Q: What does r²SCAN give for YNbO4 (yttrium niobate) (I41/amd, no. 141)?
A: The formation energy is -3.3 eV per atom.

Q: What does PBEsol give for LiCuAl (P3m1)?
A: The formation energy is -0.2 eV per atom.

Task: estimate the HSEsol result for SnSr2SiN4 (P21, no. 4).
Answer: formation energy -0.9 eV per atom

Q: What does r²SCAN+rVV10 give for HfPt3Ag2Se6 (P-3m1, no. 164)?
A: The formation energy is -0.6 eV per atom.

Task: estimate the r²SCAN result for Ag6BiO11C (Cc, no. 9).
Answer: formation energy -0.5 eV per atom

Task: estimate the HSE06+D3 result for Cs6Sb2Se7 (P21).
Answer: formation energy -1.1 eV per atom

Task: estimate the r²SCAN+rVV10 result for In2CdGeP4 (Pmn21, no. 31).
Answer: formation energy -0.2 eV per atom

Task: estimate the r²SCAN result for Cu2Ba3Li4Ge2SiS12 (C2, no. 5).
Answer: formation energy -1.3 eV per atom

Q: What does r²SCAN give for LuBa3LiSi2N6 (Cc, no. 9)?
A: The formation energy is -1.2 eV per atom.

Task: estimate the r²SCAN+rVV10 result for triclinic tungsten trioxide (P-1, no. 2).
Answer: formation energy -2.3 eV per atom
Measurements on WO3 (P-1) find a formation enthalpy of -843 kJ/mol (triclinic).

Task: estimate the r²SCAN result for Pb4Au3NiSc4 (P-43m, no. 215).
Answer: formation energy -0.6 eV per atom

Task: estimate the r²SCAN+rVV10 result for ScHf2S6 (P-3m1).
Answer: formation energy -1.7 eV per atom

Task: estimate the r²SCAN+rVV10 result for RbGe4Nb16Te16 (Pm, no. 6).
Answer: formation energy -0.6 eV per atom

Task: estimate the r²SCAN result for La3BeAlO7 (P63).
Answer: formation energy -3.5 eV per atom

Task: estimate the SCAN result for Bi3YO6 (R3, no. 146).
Answer: formation energy -1.8 eV per atom

Task: estimate the r²SCAN result for HfPrO3F (Fd-3m, no. 227).
Answer: formation energy -3.8 eV per atom

Q: What does PBE0 give for LiAgBeSiS4 (I-4)?
A: The formation energy is -0.9 eV per atom.

Q: What does r²SCAN+rVV10 give for TcB3O8 (Pna21)?
A: The formation energy is -2.1 eV per atom.

Task: estimate the r²SCAN result for Si6B15N14 (P-3, no. 147).
Answer: formation energy -1.0 eV per atom

Task: estimate the r²SCAN result for HfZnN2 (Pna21, no. 33).
Answer: formation energy -1.1 eV per atom

Task: estimate the r²SCAN result for Pd11CuGdCa3O16 (Cm, no. 8).
Answer: formation energy -1.4 eV per atom

Task: estimate the r²SCAN result for ZrSm2PbO7 (Imma, no. 74).
Answer: formation energy -3.0 eV per atom

Task: estimate the r²SCAN+rVV10 result for Zn2InGaAl2Sn2N8 (Pc).
Answer: formation energy -0.6 eV per atom

Task: estimate the r²SCAN+rVV10 result for Au2K4Se (I4/mmm, no. 139).
Answer: formation energy -0.7 eV per atom